DFT results

crystal	space group	lab value	method	computed band gap [eV]
hexagonal K3As	P6_3/mmc	-	HSE06	0.74
orthorhombic VHBr	Pmmn	-	HSE06	2.04
orthorhombic Mo4Te3	Cccm	-	r2SCAN+rVV10	0.00
monoclinic MgBe5P4	P2/m	-	r2SCAN	1.29
pyrite-type GeO2	-	GeO2 (rutile, P42/mnm): band gap = 4.68 eV	HSE06	3.19
Cr2ZnN	P63/mmc	-	PBEsol	0.00
triclinic W4Sb2Se11	P1	-	HSE06	1.56
monoclinic CaHg2O3	C2	-	r2SCAN	1.87